Within r2SCAN+rVV10, T-phase BiFeO3 (uniaxial strain ∥ [100]: +3%) is found to have a unit-cell edge length c of 4.630 Å, a density of 7.969 g/cm³, an average nearest-neighbor distance of 1.984 Å, a shortest center-to-vertex distance in the Fe coordination polyhedron of 1.830 Å, a distance from iron to the furthest atom in its first coordination sphere of 2.007 Å and a ⟨ε_⊥⟩ of -1.112 %. When unstrained BiFeO3 (R3c) is measured, the density is 8.4 g/cm³.